DFT results

Compound; Space group; Functional; Result
K2NaNpCl6; P2_1/c, #14; r2SCAN+rVV10 shifted to the HSE06 gap; "n(589 nm) at 15° from the a axis 1.64; refractive index at 49° from [001] at a wavelength of 589 nm 1.65; index of refraction for b-polarized light (589 nm) 1.66"
CaMg14MnO16; P4/mmm, #123; r2SCAN+U shifted to the HSE06 gap; "n_o(589 nm) 1.75; c-axis refractive index at 589 nm 1.76"
YAlO2S; P4mm, #99; r2SCAN shifted to the HSE06 gap; "n_o(589 nm) 2.09; c-axis refractive index at 589 nm 2.12"
BaSr4Au2O8; I4/mmm, #139; r2SCAN shifted to the HSE06 gap; "n_o(589 nm) 2.21; c-axis refractive index at 589 nm 1.96"
CsRb2ZnCl5; I4/mcm, #140; r2SCAN+rVV10 shifted to the HSE06 gap; "n_o(589 nm) 1.66; c-axis refractive index at 589 nm 1.67"
Bi3SBr7; P3m1, #156; r2SCAN+rVV10 shifted to the HSE06 gap; "n_o(589 nm) 2.62; c-axis refractive index at 589 nm 2.50"
sodium plumbite; Pbcn, #60; r2SCAN shifted to the HSE06 gap; "refractive index n_a at 589 nm 2.11; index of refraction for b-polarized light (589 nm) 2.17; c-axis refractive index at 589 nm 2.17"
RbKTe5; Cm, #8; r2SCAN+rVV10 shifted to the HSE06 gap; "n(589 nm) at 42° from the a axis 2.01; index of refraction for b-polarized light (589 nm) 4.86; refractive index at 15° from [001] at a wavelength of 589 nm 5.05"
CeS2Cl2; C2/m, #12; r2SCAN+rVV10 shifted to the HSE06 gap; "index of refraction for b-polarized light (589 nm) 2.70; refractive index at 11° from [001] at a wavelength of 589 nm 2.35; n(589 nm) at 34° from the a axis 2.45"
CaVP2O7; P-1, #2; r2SCAN+U shifted to the HSE06 gap; "n(589 nm) at 17° from the a axis 1.70; refractive index at 589 nm nearly normal to the ab plane 1.71; index of refraction at 8° to the b-axis for a wavelength of 589 nm 1.72"
ytterbium oxybromide; P4/nmm, #129; r2SCAN+rVV10 shifted to the HSE06 gap; "n_o(589 nm) 2.07; c-axis refractive index at 589 nm 1.89"
Na2Zr(OH)6; P-3, #147; r2SCAN+rVV10 shifted to the HSE06 gap; "n_o(589 nm) 1.63; c-axis refractive index at 589 nm 1.66"